Calculated properties

clean (1̄11) surface of monoclinic HfO₂, one impact of a neutral 50 eV Kr atom, incident along the normal, on a line that passes 0.80 Å from O 1.2 Å below the top and 1.59 Å from Hf 1.2 Å below the top, slab at 0 K; r2SCAN molecular dynamics (remark: not checked against measurements; one trajectory, not a mean); final translational energy E_f of scattered Kr: 2.10 eV; Kr energy retention on reflection: 4.2 %; polar emission angle of reflected krypton, measured from the target normal: 11 deg; angle through which the reflected Kr projectile is deflected from its original direction: 169 deg